Calculated properties

With optB88-vdW on rev-vdW-DF2 geometries, we obtain for an ordered monolayer of the thiol C12H26S (R-SH → RS* + ½ H2, R = dodecyl) on pristine Cu(110) (areal density 4.46 nm⁻², 2-molecule supercell) (remark: not checked against measurements; noisy by about 0.05 eV) a substrate workfunction (WF) before SAM deposition of 4.75 eV.
Calculations on an ordered monolayer of the phosphonic acid C12H27O3P (R-PO(OH)2 → RPO3H* + ½ H2, R = dodecyl) on bare θ-TaN(0001), ending in Ta (3.84 molecules per nm², 2 per cell) with optB88-vdW on rev-vdW-DF2 geometries (remark: not checked against measurements; noisy by about 0.05 eV) yield a substrate workfunction (WF) before SAM deposition of 5.26 eV.
With optB88-vdW on rev-vdW-DF2 geometries, we obtain for an ordered monolayer of the thiol C4H10S (R-SH → RS* + ½ H2, R = butyl) on bare Nb(110) (3.72 molecules per nm², 2 per cell) (remark: not checked against measurements; noisy by about 0.05 eV) a substrate workfunction (WF) before SAM deposition of 4.71 eV.
With optB88-vdW on rev-vdW-DF2 geometries, we obtain for an ordered monolayer of the carboxylic acid C12H24O3 (R-COOH → RCOO* + ½ H2, R = 11-hydroxyundecyl) on pristine Rh(111) (areal density 5.36 nm⁻², 1-molecule supercell) (remark: not checked against measurements; noisy by about 0.05 eV) a substrate workfunction (WF) before SAM deposition of 5.47 eV.
Calculations on an ordered monolayer of the sulfonic acid C6H6O3S (R-SO3H → RSO3* + ½ H2, R = phenyl) on pristine Ag(111) (areal density 3.97 nm⁻², 2-molecule supercell) with optB88-vdW on rev-vdW-DF2 geometries (remark: not checked against measurements; noisy by about 0.05 eV) yield a substrate workfunction (WF) before SAM deposition of 4.81 eV.
With optB88-vdW on rev-vdW-DF2 geometries, we obtain for an ordered monolayer of the thiol C2H6S (R-SH → RS* + ½ H2, R = ethyl) on pristine Ir(111) (areal density 5.24 nm⁻², 1-molecule supercell) (remark: not checked against measurements; noisy by about 0.05 eV) a substrate workfunction (WF) before SAM deposition of 5.77 eV.
With BEEF-vdW on rev-vdW-DF2 geometries, we obtain for an ordered monolayer of the amine C8H19N (R-NH2 → RNH2*, R = octyl) on pristine Ni(111) (areal density 5.5 nm⁻², 2-molecule supercell) (remark: not checked against measurements) a substrate workfunction (WF) before SAM deposition of 5.28 eV.
With rev-vdW-DF2, we obtain for an ordered monolayer of the amine C12H27N (R-NH2 → RNH2*, R = dodecyl) on bare tetragonal W2N(001), of the β-Mo2N type (5.46 molecules per nm², 1 per cell) (remark: not checked against measurements) a substrate workfunction (WF) before SAM deposition of 4.23 eV.
With rev-vdW-DF2, we obtain for an ordered monolayer of the thiol C11H24OS (R-SH → RS* + ½ H2, R = 11-hydroxyundecyl) on pristine Al(111) (areal density 4.15 nm⁻², 2-molecule supercell) (remark: not checked against measurements) a substrate workfunction (WF) before SAM deposition of 4.23 eV.
With BEEF-vdW on rev-vdW-DF2 geometries, we obtain for an ordered monolayer of the carboxylic acid C5H10O2 (R-COOH → RCOO* + H*, R = butyl, H* on a surface anion) on pristine RuO2(110) (areal density 5.1 nm⁻², 2-molecule supercell) (remark: not checked against measurements; r2SCAN+rVV10's magnetism here may be an artefact) a substrate workfunction (WF) before SAM deposition of 5.78 eV.
With optB88-vdW on rev-vdW-DF2 geometries, we obtain for an ordered monolayer of the amine C10H6F17N (R-NH2 → RNH2*, R = 1H,1H,2H,2H-perfluorodecyl) on pristine TiN(100) (areal density 2.8 nm⁻², 1-molecule supercell) (remark: not checked against measurements; noisy by about 0.05 eV) a substrate workfunction (WF) before SAM deposition of 3.19 eV.